Computed values

formula; symmetry; method; density of states at the Fermi level [per eV per atom]
TaNbIn; I4mm; DFT (r2SCAN); 0.65
V3Mo2B6; Cmmm; DFT (r2SCAN); 0.50
Mn2WGe; I4/mmm; DFT (r2SCAN); 0.45
Tb3Ni7B2; P63/mmc; DFT (r2SCAN); 0.46
La4S3; R-3m; r2SCAN+rVV10; 0.46
Hf8C4N; R-3m; DFT (r2SCAN); 0.34
Fe3GeC; Cmcm; DFT (r2SCAN); 0.36
Dy3Sc2S7; C2/m; DFT (r2SCAN); 0.11
Sc2RuZnC; P4/mmm; DFT (r2SCAN); 0.24
La3RuAu; Pnma; DFT (r2SCAN); 0.68
TiNiRuZn; Pmmm; DFT (r2SCAN); 0.19
GaSn2Sb; I-42d; r2SCAN+rVV10; 0.007
CaPt2Ga4; Pnma; DFT (r2SCAN); 0.37
Ti3Ni3GeSi2; P-62m; DFT (r2SCAN); 0.59
Ca3Pd4Al7; C2/m; DFT (r2SCAN); 0.34
Ca2PdSn8; P4/mmm; DFT (r2SCAN); 0.38